{"compound": "NbAl3", "space_group": "I4/mmm", "system": "Cl migration by the interstitial mechanism, at the highest saddle for diffusion within the (001) plane, Cl next to 3 Al and 1 Nb", "method": "r2SCAN", "shortest Cl-Al interatomic distance [Å]": 2.09, "shortest Cl-Nb interatomic distance [Å]": 2.44, "Cl offset from the nearest ideal Al position [Å]": 1.45, "Cl jump distance [Å]": 1.76}